Simulation summary

crystal, case, method, mean distance to the nearest neighbour [Å], height between the outermost atoms [Å], distance from a replaced site to the nearest atom of the rest of the film [Å]
La3Ti2N6, "thin film exposing the (101) face, ~8 Å thick, indexed on the ordered crystal's axes, outermost Ti replaced by V", GGA-PBEsol, 2.053, 7.111, 1.752